According to r2SCAN meta-GGA, Os on In's site in zinc-blende InP (space group F-43m) (charge +1) (remark: such values missed their lab check, which had only other elements; one k-point can split like atoms by about 0.3 eV) has an initial-state P 2p binding-energy shift from the perfect crystal (mean over 4 atoms 2.3 Å from the defect's centre) of 0.73 eV and an initial-state In 3d binding-energy shift from the perfect crystal (mean over 11 atoms 4.1 Å from the defect's centre) of 0.27 eV.